{"compound": "amorphous Al43Si21Hf18Ta18 oxide", "method": "r2SCAN+rVV10", "remark": "a learned potential made the glass", "mean Born charge of Al [e]": 2.96, "mean Born charge of Hf [e]": 4.69, "mean Born charge of O [e]": -2.00, "mean Born charge of Si [e]": 3.40, "mean Born charge of Ta [e]": 5.08}
{"compound": "non-crystalline B0.62H0.38 (1.888 g/cm3)", "method": "r2SCAN+rVV10", "remark": "a learned potential made the glass", "Young's modulus (Y) [GPa]": 182.025, "average coordination number Z": 6.198, "mean bond length ⟨d⟩ [Å]": 1.763, "formation energy per atom [eV/atom]": 0.084, "pressure (−Tr(σ)/3) [GPa]": 13.952}
{"compound": "non-crystalline Si0.95Mg0.05OxNy (N/(N+O) = 0.16)", "method": "r2SCAN+rVV10", "remark": "a learned potential made the glass; the cells have voids; this method failed its lab check; its conductivities tend to be low", "thermal conductivity (Allen-Feldman, 600 K) [W m⁻¹ K⁻¹]": 1.18}
{"compound": "non-crystalline Zr0.1667Si0.1667O0.6667", "system": "Ag interstitial (Ag_i)", "method": "HSE06", "remark": "this method missed its lab check; a learned potential made the glass; often inside a band", "standard deviation of the site distribution of vertical levels for the +1 to +2 transition, referenced to the valence band top [eV]": 0.05}